First-principles data

Formula, Case, Functional, Remark, Bader charge on the attacked Mg atom [e], Bader charge of the leaving oxygen [e]
MgSiO3 (amorphous), "reaction Mg-O + NH3 → Mg-NH2 + H-O of one molecule with one Mg-O bond, one representative bond (d = 1.96 Å), attacked Mg with 4 O neighbours, leaving O with 1 Si and 3 Mg neighbours at 90°, 95°, 156° to the bond, no molecule present", r2SCAN+rVV10, a learned potential made the glass, 1.69, -1.64